DFT results

Formula; Functional; Remark; Dielectric constant κ (static)
amorphous ZrO2-HfO2 (molar ratio 85:15); r²SCAN; a learned potential made the glass; 22.018
amorphous Ge39Se50S11 (at.%); r²SCAN; a learned potential made the glass; 10.823
amorphous HfO2–Ta2O5–SrO–SiO2 (35.6 mol% HfO2, 14.9 mol% Ta2O5, 26.4 mol% SrO, 23 mol% SiO2); r²SCAN; a learned potential made the glass; 13.060
amorphous SiO2–Al2O3–P2O5 (88.3 mol% SiO2, 7.3 mol% Al2O3, 4.5 mol% P2O5); r²SCAN; a learned potential made the glass; 4.190